Computed values

| Compound | System | Theory | Remark | Result |
|---|---|---|---|---|
| glassy In2O3 | In atom (bonded to 5 O; 3.30 Å from the defect) at interstitial H (charge -1; as H on metal; nearest metals In at 1.9 Å, In at 2.0 Å, In at 2.8 Å, In at 3.0 Å and In at 3.3 Å) | HSE06 on r²SCAN geometries | such values missed their lab check, which had only other elements; a learned potential made the glass; usually not the lowest form at this charge | nuclear quadrupole interaction constant C_Q(¹¹⁵In) 214 MHz |
| Ru(0001)-(2×2) with 0.25 ML of O in hcp sites | C atom (bonded to H and 2 C, and to Ru of the surface; C-C 1.45 to 1.53 Å, C-surface Ru 2.18 Å; one of 2 alike) of intact adsorbed CpH, coverage 0.99 per nm² | PBEsol ΔSCF on r²SCAN+rVV10 geometries | not checked against measurements; a bond of the surface opens | core-level C 1s binding-energy shift (relative to C bonded to H and 2 C in gaseous CpH, a mean over 2 such atoms, after adding the adsorbate-free surface's work function) -1.32 eV |
| amorphous Ga-Zn-O with Ga:Zn = 1:5 | H atom (of a hydroxyl; nearest O at 0.967 and 2.77 Å; its O has Zn at 1.95 Å (which has 4 O), Zn at 2.03 Å (4 O)) at interstitial H (charge -1; as a hydroxyl; nearest metals Zn at 2.5 Å, Zn at 2.5 Å, Zn at 3.3 Å, Zn at 3.4 Å and Zn at 3.6 Å) | LAK on r²SCAN geometries | such values missed their lab check, which had only other elements; a learned potential made the glass; it may ionize in a larger cell; metals trap two of the electrons, and in HSE06 such forms are almost never as stable as charge +1 | quadrupolar coupling C_Q(²H) 0.302 MHz; ηQ 0.07 |
| cluster of 5 Zn atoms on Ir(111) | lowest form found, unreacted with the surface | r²SCAN+rVV10 | this method missed its lab check | binding energy per atom relative to isolated adatoms (positive = bound) 0.17 eV; excess energy per atom relative to the bulk metal -0.55 eV; cohesive energy per atom of the adsorbed cluster, including its bonding to the surface, vs. free atoms (positive = bound) 2.24 eV; ΔE of fission into supported clusters of size 3 and 2 0.41 eV |